We ran PBE+D3 on ordered Ba0.5Sr0.5FI (R-3m, no. 166) and found that its volume is 32.8 Å^3/atom. We ran rev-vdW-DF2 on ordered W0.5Mo0.5Te2 (P-6m2, no. 187) (at 3 GPa) and found that its volume is 24.1 Å^3/atom.